At the r2SCAN+rVV10 level, a top Y atom (originally bonded to 8 F) carrying 1 NH3 on (010) YF3 surface (in-plane supercell area: 1.66 nm2) shows a Bader charge q of the yttrium atom of 2.40 e, a sum of the Bader charges of the ligands of 0.08 e, an outward atomic displacement of Y of 0.11 Å, a shortest bond distance from the Y atom to the surface of 2.28 Å and a number of surface bonds retained by the Y atom of 8.